Cl segregated at the Σ5 (210)[001] symmetric tilt grain boundary in bcc W, area per solute atom of 0.90 nm² by RPBE (remark: the same calculation in r2SCAN missed its lab check) => segregation energy from a substitutional site in bulk W (negative if bound) (most stable site) -2.92 eV